First-principles data

At the SOGGA level, TiIrCoAl [P4mm] shows a density of states within about 0.4 eV of the Fermi level of 0.787 states/eV per atom. According to r²SCAN+D3(BJ), ordered WS0.5Te1.5 [Pm] has a density of states within about 0.4 eV of the Fermi level of 0.214 states/eV per atom.